1. NbWPt6 (P4/mmm): r2SCAN calculated energy band gap 0.0 eV
2. InScCl6 (C2): HSE06+D3 calculated energy band gap 4.9 eV
3. TlNiAlF6 (P312), +1.2% isotropic strain within the (0001) plane: HSE06 (remark: doubtful: two programs disagree under PBEsol) calculated energy band gap 5.8 eV
4. LuGa2Al4P7 (Imm2): HSE06 calculated energy band gap 1.7 eV
5. ErRhIn5 (P4/mmm): MS1 calculated energy band gap 0.0 eV
6. Cu3Ni3Sn2 (Pm), +2.4% isotropic strain within the (010) plane: r2SCAN calculated energy band gap 0.0 eV
7. TiNb2TaC4 (P2/m), under +1.2% shear between [100] and [010]: PBEsol calculated energy band gap 0.0 eV
8. Ti3Cu4 (I4/mmm), -1.2% biaxial strain in the (001) plane: PBEsol+DMFT calculated energy band gap 0.0 eV
9. bismuthinite (bismuth sulphide) (Pnma), -3% [001] uniaxial strain: HSE06+D3(BJ) calculated energy band gap 1.9 eV; vs experiment: unstrained Bi2S3 (Pnma): band gap 1.3 eV (direct)
10. CaCuAuSn2 (Cm): r2SCAN calculated energy band gap 0.0 eV
11. AsOF (Cc): DD-r2SCANH calculated energy band gap 7.5 eV
12. Ga6AsP5 (C222): r2SCAN calculated energy band gap 1.8 eV